formula  space group  case  method  remark  result
undercoordinated Ge site (one dangling bond, three bonds to Ge) near the interface of a nitrided GeO2 film with its Ge(001) substrate  -  0.9 Å into the Ge from interface 1, total charge 0, reaction: Ge• + H2 → Ge-H + H  RPBE  one path at one site in one model; the released atom ends up bonded, not free; an end point may not be fully relaxed; not checked against measurements  energy of the initial state relative to the neutral dangling bond alone and H2 in the gas 0.62 eV; reaction energy from separated reactants to separated products 1.86 eV
dissociation of adsorbed CHNH2 into adsorbed CNH2 and H on Cu(111)  -  -  RPBE//rev-vdW-DF2  not checked against measurements  reaction energy (each species adsorbed separately) 0.20 eV
a-In–Ga–Zn–O with cation ratio In:Ga:Zn = 10:1:1  -  In atom (bonded to 5 O at 2.10 to 2.19 Å), no defects, quench #2  LAK on r2SCAN geometries  such values missed their lab check, which had only other elements; a learned potential made the glass  quadrupole coupling C_Q of ¹¹⁵In 137 MHz
a-In–Ga–Zn–O with cation ratio In:Ga:Zn = 5:1:3  -  In atom (neighbours O at 2.06, 2.11, 2.13, 2.14 and 2.33 Å; nearest metal In at 3.16 Å; 5.13 Å from the defect) at an O vacancy (charge +1; the missing O was bonded to 1 Ga and 2 Zn; nearest metals Ga at 1.8 Å, Zn at 2.0 Å, Zn at 2.2 Å, In at 2.9 Å and Ga at 3.4 Å)  LAK on r2SCAN geometries  a learned potential made the glass; this form is never the stable one in HSE06  net s spin on the atom (in its PAW sphere) 0.002 electrons; net p spin on the atom (in its PAW sphere) 0.001 electrons; net d spin on the atom (in its PAW sphere) 0.001 electrons
one Sc atom on free-standing graphene with a single C vacancy whose 3 rim atoms are replaced by N  -  -  HSE06+rVV10 on r2SCAN+rVV10 geometries  not checked against measurements; the saddle is unconfirmed; an electronic state is unsure; leaving the opening costs more  barrier to pass through the sheet from where it lands 2.72 eV
ZnInGaO4  R3m  interstitial N, in the growth that favours it most, with chemical potentials relative to the elements of -1.03 eV for N  r2SCAN with HSE06 band edges  a lower state may be missing; not checked against measurements  formation energy with Fermi level at valence band top (charge +2) 2.05 eV; formation energy with Fermi level at valence band top (charge +1) 3.12 eV; formation energy with Fermi level at valence band top (charge 0) 5.33 eV; formation energy with Fermi level at valence band top (charge -1) 8.79 eV; formation energy with Fermi level in mid gap 4.64 eV
amorphous SiO2 with 4.1 OH per nm²  -  reaction O-H* + Ru(acac)3 → O-Ru(acac)2* + Hacac (Ru(acac)3 = tris(acetylacetonato)ruthenium) at a full inhibitor layer of acetic acid (bound by AcOH + OH* → C2H3O2* + H2O; 3.4 per nm²), 1.45 nm² cell  rev-vdW-DF2//r2SCAN+rVV10  not checked against measurements; an unconfirmed saddle; crowded by its periodic images; one patch of a glass that a learned potential made; the slab has a lower form  activation barrier (from the adsorbed state) 2.46 eV
C interstitial at the asymmetric Σ75 (3 -4 0)/(2 -11 10) grain boundary in bcc W (52.2°)  -  number 1 of 135 candidate sites, most stable first, ranked by a machine-learned force field, solute areal density 0.66 nm⁻²  r2SCAN + Landauer transport  this method missed its lab check on pure metals' clean boundaries  specific resistance added to the clean boundary's -0.026 fΩ m²; specific resistance 1.60 fΩ m²; mean electron reflection probability (incident from the (3 -4 0) grain) 56.4 %; mean electron reflection probability (incident from the (2 -11 10) grain) 56.8 %; Landauer conductance per area 0.3540 ×10¹⁵ S/m²
a-In–Ga–Zn–O with cation ratio In:Ga:Zn = 1:3:2  -  O atom (bonded to 1 In, 1 Ga and 2 Zn; 2.58 Å from the defect) at interstitial H (charge -1; as H on metal; nearest metals Zn at 1.8 Å, In at 1.9 Å, Ga at 2.7 Å, In at 3.2 Å and Ga at 3.2 Å)  r2SCAN  not checked against measurements; a learned potential made the glass; usually not the lowest form at this charge; without the cell's charged background, about 0.2 eV higher per unit of positive charge; with the core hole its sign may differ  initial-state O 1s binding-energy shift (relative to its element's mean in the defect-free film) -0.33 eV; initial-state O 1s binding-energy shift (relative to the same atom without the defect) -0.40 eV
polar orthorhombic (Pca21) Hf0.5Zr0.5O2 with N on 1.56% of the anion sites and F on 1.56% of the anion sites  -  fully relaxed Hf16Zr16O62NF supercell, one special quasi-random structure  r2SCAN+rVV10  -  mean Bader charge of Hf 2.73 e; mean Bader charge of Zr 2.69 e; mean Bader charge of O -1.36 e; mean Bader charge of N -1.69 e; mean Bader charge of F -0.82 e
α-OSn  -  W(i) center  r2SCAN+rVV10 with HSE06 band edges  a lower state may be missing; this method missed its lab check  highest stable charge 1 e; lowest stable charge 0.00 e
H transfer from adsorbed HCOOH to adsorbed acac, giving Hacac* + HCOO*, on Ru(10-15)  -  Hacac: acetylacetone (enol), acac: acetylacetonate  r2SCAN+rVV10//rev-vdW-DF2  not checked against measurements  reaction energy (each species adsorbed separately) -0.66 eV
Σ5 (310)[001] symmetric tilt coincidence-site-lattice boundary in CsCl-type NiAl with Mo occupying the Ni site  -  solute at its minimum-energy site, area per solute 0.78 nm²  r2SCAN  -  shortest Mo-Al distance from the solute 2.62 Å; shortest Mo-Ni distance from the solute 2.83 Å; Hirshfeld magnetic moment of the Mo solute 0.00 μB; Voronoi volume of the Mo solute 14.4 Å³
Si0.5Ge0.5(100)-(2×1), with one H on each dimer atom  -  etch step (*Ge)2(*SiH)GeH + Cl2(g) → (*Ge)2GeHCl + *SiHCl (Cl2 breaking the Ge-Si dimer bond), simulation cell with a 1.22 nm² cross-section parallel to the surface  transition-state theory on RPBE//r2SCAN+rVV10  r2SCAN+rVV10 missed its lab check on barriers; a lower path may exist; one random arrangement of the alloy  log10 of the rate of crossing the barrier in s⁻¹ (from the gas at 1 Torr, per free site, 25 °C) -5.1; log10 of the rate of crossing the barrier in s⁻¹ (from the gas at 1 Torr, per free site, 250 °C) -1.6; log10 of the rate of crossing the barrier in s⁻¹ (from the gas at 1 Torr, per free site, 600 °C) 0.4
aqueous-phase [As(C2O4)(OH)4]−  -  octahedral, singlet, ligand bound by 2 carboxyl O; ligand, in any protonation state: oxalate  ωB97M-V/SMD//B3LYP-D4 with no outer waters  -  Wiberg bond order from As to the ligand's carboxyl O 0.43; lowest Wiberg bond order from As to hydroxide 0.67; highest Wiberg bond order from As to hydroxide 0.68
α-Ge  -  nearest-neighbor O(i)–F(i) pair, most favourable atomic arrangement for each defect charge  HSE06  -  change in formation energy at a hydrostatic volume change of -1.5% (charge +1, Fermi level at the valence band top) 177 meV; change in formation energy at a hydrostatic volume change of +1.5% (charge +1, Fermi level at the valence band top) -174 meV; change in formation energy at -2% biaxial strain in the (001) plane in the most favourable orientation (charge +1, Fermi level at the valence band top) 383 meV; change in formation energy at +2% biaxial strain in the (001) plane in the most favourable orientation (charge +1, Fermi level at the valence band top) -141 meV; change in formation energy at -1% strain under uniaxial stress along [110] in the most favourable orientation (charge +1, Fermi level at the valence band top) 97 meV; change in formation energy at +1% strain under uniaxial stress along [110] in the most favourable orientation (charge +1, Fermi level at the valence band top) -69 meV
reaction Al(CH3CH(CH2)CH3)(CH3)* → Al(CH3CH(CH2)CH3)* + CH3* on Al-terminated γ-TiAl(110)  -  -  optB88-vdW//rev-vdW-DF2  the same calculation in rev-vdW-DF2 missed its lab check  activation barrier from the adsorbed reactant 0.06 eV
Si2W  I4/mmm  unsupported nanowire of diameter 1.26 nm with its axis along [110], made, wire stoichiometry W14Si28, 42 atoms in the 1D unit cell, temperature 300 K, axial current flow  RPBE on rescaled r2SCAN geometries  not checked against measurements; functionals differ widely on its moments; its moments gain little, and may vanish with more k-points; the k-mesh may miscount a channel  ballistic conductance (Fermi level shifted by -0.2 eV) 2.96 G₀; ballistic conductance (Fermi level shifted by -0.1 eV) 1.74 G₀; ballistic conductance (Fermi level shifted by +0.1 eV) 3.40 G₀; ballistic conductance (Fermi level shifted by +0.2 eV) 4.15 G₀
acid dissociation [PbF2(H2O)] ⇌ [PbF2(OH)]⁻ + H⁺ in water  -  -  ωB97M-V/SMD//B3LYP-D4 with no outer waters and a literature proton hydration energy  this method missed its lab check; the method's mean absolute error on like measurements is 4.1 log units  pKa at 25 °C 10.1; standard Gibbs energy of reaction at 25 °C 57.5 kJ/mol
nitrided SiO2 on Si0.75Ge0.25(110) strained to Si  -  model's 68 O atoms bonded to two Si in the amorphous SiO2 in a stack  PBEsol on HSE06 geometries  atoms' shifts narrowly missed their lab check; one small model of the interface  mean initial-state O 1s binding-energy shift (relative to the mean line inside the amorphous SiO2) 0.01 eV; lowest initial-state O 1s binding-energy shift (relative to the mean line inside the amorphous SiO2) -0.35 eV; highest initial-state O 1s binding-energy shift (relative to the mean line inside the amorphous SiO2) 0.46 eV
hydroxylated α-Al2O3(0001), with 15.3 bridging OH per nm²  -  C atom (in C2H5Al; bonded to 2 H, C and Al) of the adsorbed product of the step O-H* + O-AlEt2* → (O)2AlEt* + C2H6 (earlier: AlEt3 monomer binds at O-H and loses Et as C2H6), coverage 0.73 per nm²  HSE06 ΔSCF on r2SCAN+rVV10 geometries  its lab check passed, but had no case like this; the product may have lower forms  core-level C 1s binding energy (from the vacuum level of the adsorbate-free surface, calibrated to one measured line) 288.17 eV
hydrogen-terminated 4H-SiC(000-1) surface  -  neutral Ge atom on Si's site, calculated in a cell of 0.98 square nanometers  r2SCAN+rVV10  its k-points omit Γ, so the gap may be too wide  calculated gap of the thin slab with its surface states (with Ge in the second atomic layer) 3.13 eV; calculated gap of the thin slab with its surface states (with Ge in the fourth atomic layer) 3.14 eV
B33 PtZr  -  r2SCAN-optimized geometry with lattice parameters a < c < b  r2SCAN  the lattice has imaginary phonons at 295 K in one or more functionals  product ρλ of resistivity and mean free path (constant mean free path, along a) 12.8 ×10⁻¹⁶ Ω m²; product ρλ of resistivity and mean free path (constant mean free path, along b) 22.8 ×10⁻¹⁶ Ω m²; product ρλ of resistivity and mean free path (constant mean free path, along c) 22.1 ×10⁻¹⁶ Ω m²; product ρλ of resistivity and mean free path (constant mean free path, from the conductivity's mean over directions) 17.9 ×10⁻¹⁶ Ω m²
gas-phase dissociative ionization e⁻ + ZrCl3(NEt2) → ZrCl2(NEt2)⁺ (rearranged) + Cl + 2 e⁻  -  -  B2GP-PLYP-D3(BJ)//ωB97X-D3(BJ)  not checked against measurements  thermochemical threshold energy at 0 K 11.51 eV
Ge2Ir3La  P6/mmm  cell and coordinates from the r²SCAN meta-GGA  r2SCAN + spin-orbit coupling + Boltzmann transport with a constant relaxation time  the same calculation in r2SCAN missed its lab check on Hall coefficients for a constant mean free path; so anisotropic that a polycrystal's value can lie far from the mean  ordinary weak-field Hall coefficient at 295 K (negative if electron-like) (field along a) 2.41 ×10⁻¹⁰ m³/C; ordinary weak-field Hall coefficient at 295 K (negative if electron-like) (field along c) -13.1 ×10⁻¹⁰ m³/C; ordinary weak-field Hall coefficient at 295 K (negative if electron-like) (averaged over directions) -2.78 ×10⁻¹⁰ m³/C
cubic O3Y2  Ia-3  Er(Y) center, at the 24d position, 6 × O at ⟨d⟩ = 2.28 Å, dopant-favourable limit of the growth conditions (Δμ_Er = -7.94 eV, Δμ_Y = -8.04 eV, zero = pure element)  r2SCAN with HSE06 band edges  the guest's 4f shell is frozen; not checked against measurements  formation energy with Fermi level at valence band top (charge 0) 0.01 eV; formation energy with Fermi level in mid gap 0.01 eV
hexagonal GaN  -  Ti(i) center, +3 charge state, S = 1/2, symmetry close to Cs  PBEsol on HSE06 geometries  -  net spin on all the Ga atoms 0.11 electrons; net spin on all the N atoms 0.14 electrons; net spin on all the Ti atoms 0.75 electrons
MoO((CH3)3CN) adsorbed on Mo(321)  -  -  rev-vdW-DF2  -  shortest bond from adsorbate Mo to surface Mo 2.41 Å; shortest bond from adsorbate N to surface Mo 2.17 Å; shortest bond from adsorbate O to surface Mo 2.05 Å; longest C-C bond length within the adsorbate 1.54 Å; Mo-N bond length within the adsorbate 2.07 Å; C-N bond length within the adsorbate 1.51 Å
reaction Rh(EtCp)* + O* → Rh* + cyclo[C(CH2CH3)(O)CHCHCHCH]* on Rh(211)  -  -  RPBE//rev-vdW-DF2  the saddle is only one stage's, and another may be higher; DFT didn't follow the whole path  activation barrier from the separately adsorbed reactants 2.20 eV
gas-phase dissociation SiH(NEt2) → SiH + NEt2  -  -  CCSD(T)//ωB97X-D3(BJ)  not checked against measurements  bond dissociation energy at 0 K 4.08 eV
aqueous-phase [TiCl(H2O)5]2+  -  octahedral, S = 1/2  ωB97M-V/SMD//B3LYP-D4 with no outer waters  -  HOMO energy -9.695 eV; LUMO energy (may be a diffuse state) -0.102 eV; continuum solvation energy -1033.0 kJ/mol; dipole moment (about the center of mass) 16.95 D
interstitial F at the coincidence interface of B20 CoSi(001) with N-terminated TiN(111)  -  one solute atom per 1.15 nm², matched at 6:15 surface cells, rotated by 0°, TiN strained by 1.5% and -2.4%  r2SCAN  not checked against measurements; an idealized interface, with no sites tried inside the TiN; may not be fully relaxed; the host has moments that may be an artifact; the interface was relaxed in a higher electronic state  free-surface segregation energy from an interstitial site in bulk CoSi (negative if bound) (solute on the CoSi fracture surface) -6.44 eV